Relaxed structures from a DFT study of the reaction GeH4(g) → GeH3* + H* (dissociative adsorption) at the two atoms of one dimer (bare Si and bare Si) on clean Si(001)-2×1, with one C atom in the nearest like top site that isn't bonded to the site

They can include metastable forms and reference structures, such as a clean host or a free molecule. Learned potentials proposed many of the starting structures, and made any amorphous part.

A slab (CGeH36Si111), relaxed in r2SCAN+rVV10 with the first 64 atoms held:
149
Lattice="15.3748 0 0 0 15.3748 0 0 0 25" pbc="T T F"
H 1.922 0.789 6
H 5.766 0.789 6
H 9.609 0.789 6
H 13.453 0.789 6
H 1.922 3.055 6
H 5.766 3.055 6
H 9.609 3.055 6
H 13.453 3.055 6
H 1.922 4.633 6
H 5.766 4.633 6
H 9.609 4.633 6
H 13.453 4.633 6
H 1.922 6.899 6
H 5.766 6.899 6
H 9.609 6.899 6
H 13.453 6.899 6
H 1.922 8.476 6
H 5.766 8.476 6
H 9.609 8.476 6
H 13.453 8.476 6
H 1.922 10.742 6
H 5.766 10.742 6
H 9.609 10.742 6
H 13.453 10.742 6
H 1.922 12.32 6
H 5.766 12.32 6
H 9.609 12.32 6
H 13.453 12.32 6
H 1.922 14.586 6
H 5.766 14.586 6
H 9.609 14.586 6
H 13.453 14.586 6
Si 1.922 1.922 6.968
Si 5.766 1.922 6.968
Si 9.609 1.922 6.968
Si 13.453 1.922 6.968
Si 1.922 5.766 6.968
Si 5.766 5.766 6.968
Si 9.609 5.766 6.968
Si 13.453 5.766 6.968
Si 1.922 9.609 6.968
Si 5.766 9.609 6.968
Si 9.609 9.609 6.968
Si 13.453 9.609 6.968
Si 1.922 13.453 6.968
Si 5.766 13.453 6.968
Si 9.609 13.453 6.968
Si 13.453 13.453 6.968
Si 0 1.922 8.327
Si 3.844 1.922 8.327
Si 7.687 1.922 8.327
Si 11.531 1.922 8.327
Si 0 5.766 8.327
Si 3.844 5.766 8.327
Si 7.687 5.766 8.327
Si 11.531 5.766 8.327
Si 0 9.609 8.327
Si 3.844 9.609 8.327
Si 7.687 9.609 8.327
Si 11.531 9.609 8.327
Si 0 13.453 8.327
Si 3.844 13.453 8.327
Si 7.687 13.453 8.327
Si 11.531 13.453 8.327
Si 3.906 0.006 9.687
Si 15.344 0 9.696
Si 3.868 3.844 9.681
Si 7.637 3.844 9.679
Si 11.567 3.844 9.658
Si 15.328 3.844 9.674
Si 3.906 7.681 9.687
Si 7.647 7.691 9.676
Si 11.575 7.692 9.687
Si 15.344 7.687 9.696
Si 3.879 11.531 9.694
Si 7.653 11.531 9.697
Si 11.563 11.531 9.683
Si 15.321 11.531 9.679
Si 7.648 15.371 9.676
Si 11.575 15.37 9.687
Si 1.947 0.003 10.942
Si 1.9 3.844 10.94
Si 9.619 3.844 10.904
Si 1.947 7.684 10.942
Si 9.605 7.739 10.929
Si 1.9 11.531 10.937
Si 9.605 15.323 10.929
Si 9.618 11.531 10.963
Si 5.742 3.844 11.135
Si 13.439 3.844 11.112
Si 13.439 11.531 11.139
Si 5.79 0.023 11.158
Si 5.79 7.664 11.158
Si 13.452 7.695 11.16
Si 5.766 11.531 11.159
Si 13.453 15.367 11.16
Si 9.568 1.894 12.182
Si 9.569 5.793 12.182
Si 1.926 1.925 12.271
Si 1.926 5.763 12.271
Si 1.912 9.609 12.264
Si 9.596 9.618 12.296
Si 9.597 13.444 12.296
Si 1.913 13.453 12.265
Si 13.46 1.943 12.537
Si 13.46 5.744 12.537
Si 5.803 1.957 12.577
Si 5.803 5.73 12.577
Si 5.768 9.594 12.553
Si 13.429 9.622 12.57
Si 13.429 13.44 12.57
Si 5.768 13.468 12.553
Si 11.389 1.902 13.723
Si 11.389 5.785 13.723
Si 3.751 1.825 13.802
Si 0.106 2.036 13.806
Si 7.88 2.122 13.786
Si 0.107 5.649 13.807
Si 7.88 5.564 13.786
Si 3.751 5.864 13.802
Si 3.733 9.497 13.792
Si 7.789 9.471 13.811
Si 0.097 9.721 13.803
Si 11.403 9.753 13.846
Si 0.097 13.34 13.804
Si 11.403 13.309 13.846
Si 3.733 13.567 13.794
Si 7.789 13.591 13.81
C 8.487 3.843 14.299
Si 10.274 3.844 14.36
Si 0.978 -0.001 14.533
Si 2.851 3.845 14.542
Si 0.978 7.687 14.534
Si 10.448 7.752 14.525
Si 2.853 11.532 14.521
Si 10.448 15.31 14.526
Si 8.589 11.532 14.702
Si 8.256 0.143 15.173
Si 8.256 7.543 15.173
Si 3.204 0.006 15.25
Si 0.626 3.843 15.276
Si 3.205 7.684 15.25
Si 0.636 11.53 15.262
Si 10.901 11.531 15.346
H 5.503 11.532 16.042
H 7.97 11.546 16.405
Ge 6.554 11.484 17.139
H 6.578 10.168 17.889
H 6.547 12.712 18.027
